Computed values

Calculations on interstitial H (charge +1; 4.0 Å into the amorphous HfO2 from the interface; nearest its centre are H at 0.0 Å, O at 1.0 Å and O at 2.0 Å) in a stack of bilayer of a-HfO2 on top of a-SiO2 with PBEsol on HSE06 geometries (remark: atoms' shifts narrowly missed their lab check; one small model of the interface; includes a wider rearrangement of the stack) yield a defect-induced Hf 4f core-level binding energy shift (initial-state approximation, single atom at 2.8 Å from the defect centre, lower-valued of 2 groups there) of 0.29 eV, a defect-induced initial-state Hf 4f binding-energy shift for one atom 2.8 Å from the defect center (higher-valued of 2 site types at that distance) of 0.49 eV, a change in initial-state O 1s binding energy caused by the defect at one atom 2.8 Å from its centre of 0.16 eV, a change in initial-state O 1s binding energy caused by the defect at one atom 3.2 Å from its centre of 0.33 eV, a defect-induced Hf 4f core-level binding energy shift (initial-state approximation, mean of 2 atoms at 3.3 Å from the defect centre) of 0.15 eV and a defect-induced O 1s core-level binding energy shift (initial-state approximation, single atom at 3.4 Å from the defect centre, lower-valued of 2 groups there) of 0.11 eV.
With PBEsol on HSE06 geometries, we obtain for an O vacancy (charge 0; 1.0 Å into the amorphous SiO2 from the SiO2/HfO2 interface nearest the channel's upper face; nearest its centre are Si at 1.4 Å, Hf at 2.2 Å and O at 2.5 Å) in a stack of Si(110)/SiO2/HfO2 stack (remark: atoms' shifts narrowly missed their lab check; one small model of the interface) a change in initial-state Hf 4f binding energy caused by the defect at one atom 3.8 Å from its centre of 0.02 eV, a change in initial-state O 1s binding energy caused by the defect at one atom 4.0 Å from its centre of 0.09 eV, a change in initial-state Hf 4f binding energy caused by the defect at one atom 4.1 Å from its centre of -0.03 eV and a change in initial-state Si 2p binding energy caused by the defect at one atom 4.1 Å from its centre of -0.16 eV.
With PBEsol on HSE06+D3(BJ) geometries, we obtain for an O vacancy (charge +2; 5.2 Å into the amorphous HfO2 from the interface; nearest its centre are O at 1.9 Å, O at 2.0 Å and O at 2.3 Å) in a stack of amorphous HfO2/monolayer WS2 stack (remark: atoms' shifts narrowly missed their lab check; one small model of the interface; includes a wider rearrangement of the stack) a defect-induced initial-state Hf 4f binding-energy shift for one atom 2.5 Å from the defect center (higher-valued of 2 site types at that distance) of 0.63 eV, a defect-induced O 1s core-level binding energy shift (initial-state approximation, single atom at 2.6 Å from the defect centre, lower-valued of 2 groups there) of 0.22 eV, a defect-induced initial-state O 1s binding-energy shift for one atom 2.6 Å from the defect center (higher-valued of 2 site types at that distance) of 0.37 eV, a change in initial-state Hf 4f binding energy caused by the defect at one atom 2.6 Å from its centre of 0.27 eV, a change in initial-state O 1s binding energy caused by the defect at one atom 2.7 Å from its centre of 0.05 eV and a change in initial-state O 1s binding energy caused by the defect at one atom 3.3 Å from its centre of -0.10 eV.